magnesium gallium tin nitride (MgGa2SnN4) (Amm2, no. 38)
functional: PET-OMAD-S (machine-learned potential)
average volume per atom: 12.7 A^3/atom

AgPSe (Pnma), +1.6% biaxial strain in the (001) plane
functional: HSE06
density of electronic states g(E) within roughly 0.4 eV on either side of the Fermi level: 0.071 states/eV per atom

U3O8 (Cmmm), +2.25% biaxial strain in the (010) plane
functional: PBEsol
lattice parameter along the a axis: 7.090 Å
lattice constant b: 11.35 Å
cell length c: 4.218 Å
mass density: 8.243 g/cc
mean nearest-neighbour distance: 2.103 Å
minimum distance from U to its nearest neighbors: 2.081 Å
experimental value: unstrained U3O8 (orthorhombic, Amm2): density 8.3 g/cm³ (293 K)

indium selenide (In3Se4) (R-3m, no. 166)
functional: optB86b-vdW
density of electronic states g(E) within roughly 0.2 eV on either side of the Fermi level: 0.168 states/eV per atom

lanthanum palladium arsenide (La2PdAs2) (P6_3/mmc, no. 194)
functional: PET-OMAD-S (machine-learned potential)
average volume per atom: 24.5 A^3/atom

cadmium magnesium selenide (Cd2Mg3Se5) (I-4m2, no. 119)
functional: PET-OMat-S+D3(BJ) (machine-learned potential)
average volume per atom: 27.0 A^3/atom

MgRuCuZn (Pmmm)
functional: PBEsol
average volume per atom: 13.5 A^3/atom

CsPo (Pbam), +2% biaxial strain in the (001) plane
functional: HSE06
average volume per atom: 50.7 A^3/atom

tin telluride (Sn5Te7) (P-3m1, no. 164)
functional: LDA
density of electronic states g(E) within roughly 0.4 eV on either side of the Fermi level: 0.549 states/eV per atom

Pt2Al3 (P63/mmc), at 9 GPa
functional: LAK
density of electronic states g(E) within roughly 0.2 eV on either side of the Fermi level: 0.369 states/eV per atom

Ca3GeO5 (P-43m), -1.5% biaxial strain in the (001) plane
functional: HSE06
computed Eg^dir: 4.180 eV
E_strained − E_unstrained: 2.080 meV per atom
direction-averaged in-plane stress σip (positive for tension): -1.433 GPa

barium cobalt gold nitride (Ba2CoAuN) (P4/mmm, no. 123), +1% biaxial strain in the (001) plane
functional: vdW-DF-cx
density of electronic states g(E) within roughly 0.2 eV on either side of the Fermi level: 0.488 states/eV per atom

CrAl4 (I4/m), spins ferromagnetic
functional: r²SCAN
remark: doubtful: it relaxed to a cell whose proportions differ from the given one's by over 8%
density of electronic states g(E) within roughly 0.4 eV on either side of the Fermi level: 0.451 states/eV per atom
spin polarization around the Fermi energy: -25.19 %
highest spin moment of any atom: 2.709 Bohr magnetons

TiSn3S7Se (R3m, no. 160)
functional: r²SCAN
average volume per atom: 23.3 A^3/atom

magnesium beryllium lead phosphide (MgBePb2P4) (I-4, no. 82)
functional: r²SCAN
compression modulus: 62 GPa

Cs2TiF2Br4 (C2/m, no. 12)
functional: HSE06
computed Eg^dir: 2.760 eV
median optical transition energy E_med: 9.346 eV

Si2CN4 (Aea2), +1% uniaxial strain along [010], other dimensions held
functional: GFN1-xTB (tight binding)
remark: doubtful
hole effective mass (harmonic mean over directions): 2.727 m_e

zirconium titanium telluride (ZrTiTe4) (P2/m, no. 10), +2% uniaxial strain along [001]
functional: r2SCAN+D3(BJ)
average volume per atom: 29.1 A^3/atom

calcium rhodium hydride (CaRhH6) (R-3m, no. 166)
functional: LDA
density of electronic states g(E) within roughly 0.2 eV on either side of the Fermi level: 0.155 states/eV per atom

SbAs3Se6 (P2_1/m, no. 11), +1.6% uniaxial strain along [100]
functional: HSE06+D3
average volume per atom: 25.5 A^3/atom

intermetallic Nb3Ta7 (C2/m, no. 12)
functional: PBEsol
average volume per atom: 17.6 A^3/atom

intermetallic CoAu7 (Fm-3m, no. 225)
functional: r²SCAN
remark: not the ground state
density of electronic states g(E) within roughly 0.2 eV on either side of the Fermi level: 0.309 states/eV per atom
spin polarization around the Fermi energy: -4.93 %
highest spin moment of any atom: 2.112 Bohr magnetons

La4Al2O (I4/mmm)
functional: SG4
density of electronic states g(E) within roughly 0.2 eV on either side of the Fermi level: 0.903 states/eV per atom

C6H2I4 (P2_1/c, no. 14)
functional: HSE06+D3(BJ)
computed electronic band gap: 3.47 eV

Li2YAsO4 (P2/m, no. 10)
functional: r²SCAN
remark: doubtful
electron band mass: 0.63 m_e

C20H16Br4FeS8Se8 (P-1, no. 2)
functional: r²SCAN
computed electronic band gap: 0.00 eV

NbZnCd2In3 (C2/m)
functional: r²SCAN
average volume per atom: 21.9 A^3/atom

CoSbTe (Pmn2_1, no. 31), on the lattice of IrSbTe
functional: PBEsol+DMFT
computed electronic band gap: 0.00 eV

silver uranium oxide (Ag2UO4) (Cmmm, no. 65)
functional: LDA+U
remark: without LO-TO splitting
highest Γ-point phonon frequency: 608 cm⁻¹

lanthanum aluminum gallium oxide (La2AlGaO6) (R-3, no. 148)
functional: r²SCAN
average volume per atom: 11.3 A^3/atom

intermetallic Sc2CoAl (P4/mmm, no. 123), on the lattice of Sc2CoIn
functional: MGGAC
net spin moment: 0.24 Bohr magnetons per atom

Fe2Pt7 (Fmmm)
functional: PET-OMat-S (machine-learned potential)
remark: without LO-TO splitting
highest Γ-point phonon frequency: 215 cm⁻¹